Computed values

| Formula | System | Functional | Remark | Result |
|---|---|---|---|---|
| gas-phase ligand-exchange reaction RuCl₄ + SiH(CH₃)₃ → RuHCl₃ + SiCl(CH₃)₃ | - | PW6B95-D3(BJ)//ωB97X-D3(BJ) | not checked against measurements; a ground state's spin is unsure | enthalpic barrier at 298 K from infinitely separated reactants along the singlet reaction path 25.9 kJ/mol |
| rutile TiO₂ | substitutional Pt impurity at the Ti site, charge -1, spin 1/2, about D2h symmetry, nucleus: O with 3 Ti at 1.95 Å, 4.55 Å from the atom with the most spin, mean of 2 alike | r²SCAN on HSE06 geometries | in a test radical the isotropic part was over 25% off the all-electron value | isotropic part of the ¹⁷O hyperfine tensor -1.77 MHz; ¹⁷O anisotropic hfi parameter (A∥ − a)/2 -1.20 MHz |
| amorphous In-Ga-Zn oxide (In:Ga:Zn = 2:1:1) | In atom (with a share of the trapped electrons; neighbours O at 2.19, 2.22, 2.23 and 2.27 Å; H at 2.06 Å; nearest metal In at 2.79 Å; 1.83 Å from the defect) at an O vacancy holding one H (charge -1; as H on metal; the missing O was bonded to 3 In and 1 Zn; nearest metals In at 1.8 Å, In at 2.1 Å, Zn at 2.2 Å, In at 2.3 Å and Ga at 3.2 Å) | LAK ΔSCF on r²SCAN geometries | not checked against measurements; a learned potential made the glass; it may ionize in a larger cell; metals trap two of the electrons, and in HSE06 such forms are almost never as stable as charge +1; without the cell's charged background, about 0.2 eV higher per unit of positive charge | In 3d BE shift vs. mean In BE of the defect-free film -0.70 eV |
| reaction Ru(CH2CHCHCH2)(PhEt)* + O* → Ru(PhEt)* + CH2CHCHCH2O* on Ru(10-15) precovered with 5.9 O per nm² | 1.69 nm² cell, PhEt: ethylbenzene | harmonic transition-state theory on optB88-vdW//rev-vdW-DF2 | the same calculation in rev-vdW-DF2 missed its lab check on clean surfaces' barriers; the layer rearranges into a higher form than its reference, and a lower one may exist; the search may have missed a lower arrangement of the layer; only an estimate, as no saddle converged; may be too fast, as any rise to the separated fragments isn't counted | log10 of the forward rate constant in site⁻¹ s⁻¹ at 200 °C and unit coverages 7.8; log10 of the forward rate constant in site⁻¹ s⁻¹ at 300 °C and unit coverages 8.7; log10 of the forward rate constant in site⁻¹ s⁻¹ at 400 °C and unit coverages 9.4 |